Simulation summary

YCuSi in P-6m2, #187; OFR2 (remark: doubtful: it relaxed to a cell whose proportions differ from the given one's by over 8%); calculated band gap 0.00 eV
Zr2CuB2 in Cmmm, #65; HSE12s; calculated band gap 0.00 eV